{"compound": "4H-silicon carbide", "space_group": "P63mc", "system": "sulfur-on-carbon substitution adjacent to silicon on the carbon site (S(C)–Si(C)), 4H polytype, charge +2, C1 symmetry, local vibrational mode: the 2nd highest of 3, in a phonon gap", "method": "DFT-r2SCAN", "remark": "its lab check passed, but had no case like this", "harmonic frequency [1/cm]": 684, "wavenumber ν̃ in the harmonic approximation (Si-30 replacing Si-28 on the defect's Si site) [1/cm]": 673, "harmonic wavenumber with ³⁰Si in place of ²⁸Si at one Si 2.14 Å from the defect's Si [1/cm]": 677}
{"compound": "α-cristobalite SiO2(101) with 4.9 single silanols per nm²", "system": "band of the C-H stretch of CH bonded to two C and Hf (10 modes per cell) at the reacting site after the step O-H* + HfCp2Me2 → O-Hf(C5H5)2Me* + CH4, 1.6 nm² cell", "method": "r²SCAN+rVV10", "remark": "such values missed their lab check in r2SCAN+rVV10; the product may have lower forms", "ω_harm (intensity-weighted mean) [1/cm]": 3231, "band position with Morse anharmonic correction [1/cm]": 3107, "vibrational wavenumber in the harmonic approximation with hydrogen exchanged for deuterium [1/cm]": 2400}
{"compound": "clean (111) surface of iridium", "system": "band of the antisymmetric Si-C stretch of CH3 bonded to Si (mixed with the rock of CH3 bonded to Si; 2 modes per cell) at the reacting site before the step Cl* + SiMe3* → SiMe3Cl (earlier: SiMe3Cl dissociates at its bond to Cl), 1.0 nm² supercell", "method": "r²SCAN+rVV10", "remark": "such values missed their lab check in r2SCAN+rVV10", "ω_harm (intensity-weighted mean) [1/cm]": 670, "vibrational wavenumber in the harmonic approximation with hydrogen exchanged for deuterium [1/cm]": 529}
{"compound": "Si(100)-(2×1), with one H on each dimer atom", "system": "band of the C-C stretch of CH bonded to two C and Ru (mixed with the bend of CH bonded to two C and Ru; C-C stretch of CH2 bonded to two C; the highest in wavenumber of 3 such; one mode per cell) at the reacting site after the step Si-H* + Ru(EtCp)(dmpd) → Si-Ru(EtCp)* + Hdmpd (dmpd = 2,4-dimethylpentadienyl), 1.2 nm² cell", "method": "DFT-PBEsol", "remark": "the product may have lower forms", "harmonic vibrational frequency [1/cm]": 1465}
{"compound": "bare Ru(0001)", "system": "band of the antisymmetric deformation of CH3 bonded to N (mixed with the umbrella of CH3 bonded to N; the lower in wavenumber of 2 such; 4 modes per cell) at the reacting site after the step Ta(NMe2)5 → Ta(NMe2)4* + NMe2*, 1.0 nm² cell", "method": "r²SCAN+rVV10", "remark": "such values missed their lab check in r2SCAN+rVV10; the product may have lower forms", "ω_harm (intensity-weighted mean) [1/cm]": 1396, "vibrational wavenumber in the harmonic approximation with hydrogen exchanged for deuterium [1/cm]": 1003}
{"compound": "amorphous InGaZnO4 surface with 6.9 OH groups per nm²", "system": "band of the Ga-O stretch of OH bonded to Ga (one mode per cell) at the reacting site after the step O-Si(SiCl3)Cl2* + H2O → O-Si(SiCl3)Cl(OH)* + HCl (earlier: Si2Cl6 binds at O-H and loses Cl as HCl; SiCl3 = trichlorosilyl), 1.2 nm² supercell", "method": "rev-vdW-DF2", "remark": "such values missed their lab check in r2SCAN+rVV10; one small patch, and a learned potential made the glass; the product may have lower forms", "harmonic vibrational frequency [1/cm]": 563}
{"compound": "amorphous HfO2 with 6.7 OH per nm²", "system": "band of the O-H stretch of hydrogen-bonded OH bonded to two Hf (the lower in wavenumber of 2 such; one mode per cell) at the reacting site after the step O-HfCl3* + H2O → O-HfCl2(OH)* + HCl (earlier: HfCl4 binds at O-H and loses Cl as HCl), 1.2 nm² cell", "method": "DFT-PBEsol", "remark": "such values missed their lab check in r2SCAN+rVV10; one small patch, and a learned potential made the glass; the product may have lower forms", "harmonic vibrational frequency [1/cm]": 2286}
{"compound": "wurtzite GaN", "space_group": "P63mc", "system": "B on Ga's site next to Fe on Ga's site, charge 0, C1 symmetry, local vibrational mode: the 3rd highest of 7", "method": "DFT-r2SCAN", "remark": "may lie within the host's longitudinal optical band", "harmonic frequency [1/cm]": 754, "harmonic LVM frequency for ¹⁰B instead of ¹¹B at the defect B site [1/cm]": 767}